[r2SCAN] Ni4Zn3Si (space group Im-3m): modulus of rigidity = 41 GPa, Young modulus = 116 GPa
[r2SCAN] TiTa4As3P2 (space group P6_3/mmc, #194), spin-restricted: crystal density = 10.55 g/cm^3, cohesive energy per atom = 6.04 eV atom⁻¹, DOS at the Fermi level = 0.26 per eV per atom
[r2SCAN] EuCu2Ge2 (space group I4/mmm, #139): mean atomic volume = 17.7 Å^3/atom
[r2SCAN+rVV10] apatite-type Pb5V3O12Cl: crystal density = 7.04 g/cm^3, signed distance to the hull of all other phases (positive above) = -22 meV atom⁻¹, cohesive energy per atom = 5.23 eV atom⁻¹ [measured: density = 6.88 g/cm³ (vanadinite, from specific gravity)]
[r2SCAN+rVV10] TlVCl3 (space group P6_3/mmc, #194): formation energy per atom = -1.58 eV atom⁻¹
[r2SCAN] NaGaH4 (sodium gallium hydride) (space group Ama2, #40): modulus of rigidity = 8.5 GPa, Young modulus = 21 GPa
[r2SCAN] LiCr2Be3 (space group P6_3/mmc, #194): K_0 = 85 GPa
[r2SCAN+rVV10] RbAuS (space group Cmcm, #63): modulus of rigidity = 10 GPa, Young modulus = 25 GPa
[r2SCAN] SrBeCm2O5 (space group I4/mcm): largest atomic magnetic moment = 6.37 Bohr magnetons, magnetization = 0.00 T, FM stabilisation energy against the most favourable competing order = -25 meV per magnetic atom
[r2SCAN] Cu2SnS4 (space group R-3m, #166): crystal density = 4.59 g/cm^3, signed distance to the hull of all other phases (positive above) = 35 meV atom⁻¹, cohesive energy per atom = 3.63 eV atom⁻¹, DOS at the Fermi level = 0.26 per eV per atom
[r2SCAN+U+rVV10] Rb2CrTiCl6 (space group C2/m, #12): crystal density = 3.08 g/cm^3
[r2SCAN] ZrNi3Be2 (space group P6/mmm): dissimilarity of the filled nickel d states to those of palladium = 0.49 eV